[r²SCAN+rVV10] amorphous HfSiO4, reaction Si-O + CH3OH → Si-OCH3 + H-O of one molecule with one Si-O bond, at one 1.63 Å bond picked as typical, with the attacked Si bonded to 4 O, and the leaving O to 1 Si and 1 Hf at an angle of 137° to the bond, at the transition state (remark: a learned potential made the glass; other bonds change too; the highest of 2 saddles; the attacked bond doesn't fully break; a higher saddle may lie on the way): Bader charge on the attacked Si atom = 3.23 e, q_Bader(leaving O) = -1.49 e, Bader charge of the molecule-derived O = -1.43 e, Bader charge on the transferred H atom = 0.66 e
[LAK on r²SCAN geometries] non-crystalline In-Zn oxide of metal composition In:Zn = 1:5, O atom (bonded to 1 In and 3 Zn; 3.09 Å from the defect) at interstitial H (charge -1; as H on metal; nearest metals Zn at 1.6 Å, Zn at 1.9 Å, Zn at 2.1 Å, Zn at 3.0 Å and Zn at 3.1 Å) (remark: such values missed their lab check; a learned potential made the glass; usually not the lowest form at this charge): C_Q(¹⁷O) = -2.53 MHz
[rev-vdW-DF2//r²SCAN+rVV10] hydroxylated m-HfO₂(1̄11) with 2.3 terminal OH, 2.3 bridging OH and 2.3 H₂O per nm², reaction O-H* + AlCl3 → O-AlCl2* + HCl (first ligand exchange), cell area 1.31 nm² (remark: r2SCAN+rVV10 missed its lab check on barriers; other bonds change too): reaction barrier with respect to the adsorbed initial state = 0.65 eV, saddle-point energy relative to the reactant asymptote = -1.95 eV, reverse barrier height measured from the adsorbed product state = 0.46 eV, overall activation energy (maximum energy increase from any state to any later state, including desorption) = 0.82 eV
[GGA-PBEsol] Sb monomer on Al(111) (remark: not checked against measurements): E_ads (vs. isolated atom, negative = bound) = -3.563 eV
[ωB97M-V/SMD//B3LYP-D4] the aqueous cleavage of the Si-O bond of Si(OSiH3)2(CH3)-OSiH3 (a cluster model of a low-k organosilicate) by H3PO4 with H3O⁺, 3 further explicit waters, etchant at 1 mol/L, its parts already together, direct path with no adduct (remark: this method missed its lab check): electronic energy of the transition state relative to the separated reactants (Si-O forms, Si-O breaks and 2 H transfers) = 8.7 kJ/mol
[DD-PBE0 on HSE06 geometries] wurtzite AlN in P63mc, Cr on Al's site, charge -2, spin 5/2, about C3v symmetry, nucleus: Al with 4 N at 1.82 to 1.92 Å, 3.0 Å from the atom with the most spin, mean of 3 alike (remark: the isotropic part lacks core polarization): ²⁷Al isotropic hyperfine coupling constant = 1.76 MHz, axial part b of the aluminum-27 hyperfine interaction (A∥ = A_iso + 2b) = 0.54 MHz
[optB88-vdW on rev-vdW-DF2 geometries] bare WC(0001), ending in W, ordered monolayer of the phosphonic acid C18H39O3P (R-PO(OH)2 → RPO3H* + ½ H2, R = octadecyl), 3.9 molecules/nm², 2 per cell (remark: this kind of calculation missed its lab check; such changes were mostly too negative; noisy by about 0.05 eV): change in work function after coating (Δφ) = -2.80 eV
[r²SCAN] amorphous In-Ga-Zn-O (In:Ga:Zn = 2:1:3), O atom (bonded to 1 In and 2 Zn; to 2 In and 2 Zn without the defect; 3.11 Å from the defect) at an O vacancy with two H 3.6 and 3.9 Å away (charge +2; as one H on metal and a hydroxyl; the missing O was bonded to 1 In and 3 Zn; the metals nearest to the vacant site are Zn at 1.7 Å, Zn at 2.2 Å, Zn at 2.2 Å, In at 2.5 Å and Zn at 3.0 Å) (remark: such values missed their lab check; a learned potential made the glass): C_Q(¹⁷O) = -3.70 MHz, η (EFG) = 0.85
[r²SCAN] amorphous In-Ga-Zn oxide (In:Ga:Zn = 2:3:1), In atom (bonded to 5 O; 3.86 Å from the defect) at an O vacancy holding one H (charge +1; as H on metal; the missing O was bonded to 2 In, 1 Ga and 1 Zn; nearest metals Ga at 2.1 Å, In at 2.2 Å, Zn at 2.3 Å, In at 2.9 Å and Ga at 3.5 Å) (remark: not checked against measurements; a learned potential made the glass; without the cell's charged background, about 0.2 eV higher per unit of positive charge; with the core hole its sign may differ): initial-state contribution to the In 1s binding energy shift from the average over In atoms in the defect-free film = -0.23 eV, initial-state contribution to the In 1s binding energy shift, referenced to the same atom with no defect present = -0.04 eV
[DD-PBE0 on HSE06 geometries] zinc-blende GaAs in F-43m, As on Ga's site next to interstitial H, charge 0, spin 1/2, about C3v symmetry, nucleus: Ga with 4 As at 2.44 to 2.45 Å, 2.45 Å from the atom with the most spin, mean of 6 alike (remark: this charge is never the stable one; rough, as it's sensitive to the k-mesh; the isotropic part lacks core polarization): A_iso(⁶⁹Ga) = -8.99 MHz, dipolar hyperfine coupling T(⁶⁹Ga) (A∥ = A_iso + 2T) = 0.59 MHz
[B3LYP-D4/C-PCM] the first transition state in the aqueous cleavage of the Si-C bond of Si(OH)2F-CH2SiH3 (a cluster model of SiC or SiCO) by F⁻ with NH4⁺, 3 further explicit waters, etchant at 1 mol/L, its parts already together, associative path; at this point: Si-F forms: Si–C(leaving group) distance = 1.859 Å, abs(ν_imag) = 123 cm⁻¹, r(Si–F, forming) = 2.208 Å, angle between the incoming and leaving groups at the reaction center = 85 deg
[PBEsol ΔSCF on r²SCAN+rVV10 geometries] OH-terminated Si(111) (one OH per surface Si atom), Hf atom (bonded to 4 Cl, and to 2 O of the surface) of intact adsorbed HfCl4, adsorbed at an areal density of 0.87/nm² (remark: its lab check passed, but had no case like this; an idealized termination; its calibration, in a metal, may not carry over; less sure, as electrons probably drifted into a level that the hole pulls down; less sure for a transition metal in a compound): Hf 4f7/2 binding energy (referenced to the vacuum level of the adsorbate-free surface, calibrated to one measured line) = 21.45 eV
[r²SCAN+rVV10] Al/H co-substituted polar orthorhombic Hf₀.₅Zr₀.₅O₂, Al at 6.25% of the cation sublattice and H at 3.12% of the anion sublattice, zero external stress, one special quasi-random Hf₁₅Zr₁₅Al₂O₆₂H₂ cell, domain-wall-free switching with interchange of the spacer and polar layers (remark: not checked against measurements): ΔE(reversed − initial), same dopant site occupancy = 34.0 meV per formula unit, c-axis spontaneous polarization, half the polarization change on switching = 45.2 μC/cm2
[rev-vdW-DF2] sublimation Ag2(thd)2(PEt3)2(s) → Ag2(thd)2(PEt3)2(g), molecular crystal, SG P1̄, 2 f.u./primitive cell (remark: this method missed its lab check on differences between like compounds; probably too high, as the crystal has no thermal expansion or disorder; a very soft mode may overstate the entropy and pressure): molar entropy of sublimation at T = 298 K and p = 1 bar = 311 J/(mol K)
[TASK] a Si vacancy near the interface of ZrO2/SiO2 on Si(001), 1.7 Å into the Si from interface 1, the upper (001) face of Si against SiO2, at a site bonded to 4 Si (remark: one site in one model; shallow levels aren't counted; a nearby site is lower; a lower state of another sort isn't counted; the defect moves or rebonds away from this site; includes a wider rearrangement of the stack): preferred charge state for a Fermi level at the Si valence-band edge = 1 e, q(EF = EC), Si = -1 e
[HSE06 on r²SCAN+rVV10 geometries] P21/c Hf₀.₅Zr₀.₅O₂ with 6.25% of the cations replaced by Sn, Hf₁₅Zr₁₅Sn₂O₆₄ SQS supercell, one configuration, matched to the polar phase's (001) plane at 0% biaxial strain, own lowest-energy orientation (remark: not checked against measurements): highest occupied level relative to that of the polar Pca2_1 film, aligned at the anions = -0.06 eV, conduction band edge relative to that of the polar Pca21 film, with levels aligned at the anions = -0.19 eV
[r²SCAN+rVV10] clean 4H-SiC(112̄0) surface, surface Si atom (bonded to 3 C, and to O of the adsorbate; level with the adsorbate-free surface's top heavy atom) beside reacted EtOH (split into C2H5O (on Si) and H (on C)), adsorbed at an areal density of 0.93/nm² (remark: other products may be lower): shortest Si–C bond length = 1.82 Å, Si-C bond length (max) = 1.95 Å, substrate–adsorbate bond distance d(Si–O) = 1.65 Å
[PW6B95-D3(BJ) on a saddle from the learned potential OrbMol-v2] gas-phase ligand exchange between Al(C₂H₅)F₂ and Zn(C₂H₅)₂ to form Al(C₂H₅)₂F and Zn(C₂H₅)F (remark: not checked against measurements; DFT didn't confirm this saddle): transition-state energy without ZPE or thermal corrections vs. the free reactants (singlet route, step 1 of 2) = -19.4 kJ mol⁻¹
[HSE] cassiterite (SnO₂), Sn-site Au, net magnetization 1 μB (q = 0), 2 μB (q = -1) (remark: the spin is unsure; such values missed their lab check): PL band width W(0 K) for hole capture by the -1 state = 0.49 eV
[GGA-PBEsol] Ruddlesden-Popper Sr₅Ti₄O₁₃ with 4 Sr replaced by Ca per 2 formula units, lowest-energy arrangement found, stress-free relaxation, SG C2221, a ≤ b per the ideal Ruddlesden-Popper cell, single domain at 0 K with strain fixed (remark: the same calculation in r2SCAN+rVV10 missed its lab check; a very soft mode makes the permittivity uncertain along one axis; functionals disagree over twofold along one direction): minimum principal static relative permittivity = 53.7, intermediate principal value of the static permittivity tensor = 540, static dielectric constant κ along the highest-permittivity principal axis = 810
[PBEsol ΔSCF on r²SCAN+rVV10 geometries] 1 ML H(fcc)/Ru(0001), Si atom (bonded to 3 O and C) of intact adsorbed (3-aminopropyl)triethoxysilane, adsorbed at an areal density of 0.63/nm² (remark: not checked against measurements; at best metastable, as a reacted form is lower; the hole is probably overscreened in this small cell): core-level Si 2p3/2 binding-energy shift (relative to Si bonded to 3 O and C in gaseous APTES, after adding the adsorbate-free surface's work function) = 0.07 eV
[HSE] InAl₃P₄ in P4̄3m, no. 215, In-site Ca, chemically ordered alloy (remark: a lower state may be missing; a charge may not be stable; a further charge may be stable; not checked against measurements): highest stable charge state = 1 e
[rev-vdW-DF2] reaction 31 Ni(CH2CHCH2)2(g) + 6 Si2Cl6(g) + 18 H2(g) → Ni31Si12(s) + 31 CH3CHCH2(g) + 31 CH2CCH2(g) + 36 HCl(g) (remark: this method missed its lab check, putting depositions too far uphill): reaction energy (electronic) = 12.30 eV, reaction Gibbs energy at 200 °C with all gaseous species at partial pressures of 1 bar = -25.01 eV, reaction Gibbs energy at 300 °C with all gaseous species at partial pressures of 1 bar = -32.36 eV, reaction Gibbs energy at 400 °C with all gaseous species at partial pressures of 1 bar = -39.60 eV
[GGA-PBEsol] α-cristobalite SiO₂(101) slab bearing 4.9 single silanols (≡Si-OH) per square nanometer of surface, band of the O-H stretch of weakly hydrogen-bonded OH bonded to Si (the higher in wavenumber of 2 such; one mode per cell) at the reacting site before the step Hf-O-H* + AlMe3 → Hf-O-AlMe2* + CH4 (earlier: HfCl4 binds at O-H and loses Cl as HCl, then H2O replaces the grafted group's Cl with OH, releasing HCl (three times)), 1.6 nm² surface cell (remark: not checked against measurements): surface-normal component of the infrared intensity per cell = 2.0 km/mol
[r²SCAN] amorphous In-Ga oxide (In:Ga = 2:1), O atom (bonded to 2 In and 2 Ga at 1.88 to 2.46 Å), defect-free, quenched sample 7 (remark: such values missed their lab check; a learned potential made the glass): C_Q(¹⁷O) = 3.59 MHz, η (EFG) = 0.85
[LAK on r²SCAN geometries] InAs:Hg (F-43m, [Hg] = 1.1×10²¹ cm⁻³, 6.25% of the In sublattice), periodically arranged neutral impurities, cell dimensions from r2SCAN+rVV10 for the undoped crystal, no spin-orbit interaction (remark: the same calculation in HSE06 missed its lab check): increase in the optical absorption threshold energy = 0.360 eV, hole optical effective mass = 0.508 m_e, Drude plasma frequency = 1.74 eV
[HSE] β-Ga₂O₃, O-site S, at the O site with 3 Ga neighbors (average distance 1.91 Å), spin moment 1 μB in the +1 charge state and 0 μB in the 0 charge state (remark: one charge is never the lowest (negative U); such barriers missed their lab check, and real ones can be far lower): classical e⁻ capture barrier (CCD curve crossing, q_initial = +1) = 0.63 eV, Marcus activation energy for electron capture by the defect in charge state +1 = 1.09 eV
[PBEsol on HSE06 geometries] C in Fd-3m, Au on C's site, charge 0, spin 3/2, about Td symmetry, nucleus: C with 3 C at 1.49 Å and 1 Au at 1.91 Å, 1.91 Å from the atom with the most spin, mean of 4 alike: isotropic ¹³C hyperfine coupling constant = 8.28 MHz, b(¹³C) (where A∥ = a + 2b) = 13.4 MHz, spin-up minus spin-down electron count in the atom's Voronoi cell = 0.343 electrons
[r²SCAN+rVV10] h-BN-like ZnS with 4.17% Ca substitution on the cation sublattice, layers constrained to be planar, σ = 0, single SQS configuration, Zn₄₆Ca₂S₄₈: effective coordination number of Zn = 3.4, d_mean(Zn), bond length = 2.307 Å, effective coordination number of Ca = 4.8, d_mean(Ca), bond length = 2.675 Å, effective coordination number of S = 3.4, d_mean(S), bond length = 2.318 Å
[PBEsol + harmonic transition-state theory on rescaled r²SCAN geometries and vibrations] ZrSi2 in Cmcm, S migration by the interstitial mechanism, at rest S takes a site of Si and pushes that atom out, in the fastest direction, along [100], under 1 bar each of H2S and H2, as if the solution stayed dilute and no compound formed (remark: not checked against measurements; one saddle of the network is mostly a move of host atoms, with an assumed prefactor): base-10 logarithm of the permeability in atoms per meter per second at 100 °C = -38.3, base-10 logarithm of the permeability in atoms per meter per second at 400 °C = -12.4, base-10 logarithm of the permeability in atoms per meter per second at 800 °C = -0.3
[GGA-PBEsol] non-crystalline Ta₃₆Si₂₄C₄₀, melt-and-quench method (remark: some light atoms bonded to each other; a learned potential made the glass): closest Si···Si contact = 2.26 Å, shortest Si–Ta distance = 2.44 Å, shortest Si–C distance = 1.80 Å, closest Ta···Ta contact = 2.69 Å, shortest Ta–C distance = 2.00 Å, closest C···C contact = 1.38 Å
[r²SCAN] non-crystalline Ga-Zn oxide of metal composition Ga:Zn = 5:1, Ga atom (bonded to 5 O at 1.87 to 2.23 Å), pristine structure from quench run 6 (remark: such values missed their lab check; a learned potential made the glass): gallium-71 quadrupolar coupling C_Q = -11.4 MHz, η (EFG) = 0.42